Crystal & Case & Theory & Remark & Shortest bond from adsorbate N to surface La [Å] & Shortest bond from adsorbate Hf to surface F [Å] & Largest change in Hf-N bond length on adsorption [Å] & Largest change in C-N bond length on adsorption [Å] & Largest change in C-H bond length on adsorption [Å] \\
\hline
Hf(NMe2)4 adsorbed on fluorinated hexagonal La2O3(0001), with 15.0 F per nm² & molecular adsorption, coverage 0.83 nm⁻² & r²SCAN+rVV10 & one of several forms of this termination; the surface is metastable, as it has a lower form & 2.63 & 2.34 & 0.117 & 0.027 & -0.011 \\